DFT results

## methylated a-SiO2 representing SiOCH, with surface densities of 2.8 nm⁻² for Si-CH3 and 1.4 nm⁻² for OH, full inhibitor layer of phenylphosphonic acid (bound by PhPO3H2 + OH* → PC6H6O3* + H2O), inhibitor coverage 0.7 nm⁻² (molecules), 1.45 nm² cell
r2SCAN+rVV10 results
remark: another form might fill its gaps; one patch of a glass that a learned potential made; the slab may have a lower form
fraction of the surface covered by the molecules' van der Waals spheres: 0.30

## bare cubic TaN(100), distorted, inhibitor layer of (dimethylamino)trimethylsilane (bound by SiMe3(NMe2) → SiC5H14N* + ½ H2), 1.54 nm² cell, 0.6 molecules per nm²
r2SCAN+rVV10 results
remark: its electronic state is in doubt
fraction of the surface covered by the molecules' van der Waals spheres: 0.28
diameter of the widest opening: 9.7 Å
mean height of the molecules' top atoms above the surface: 4.9 Å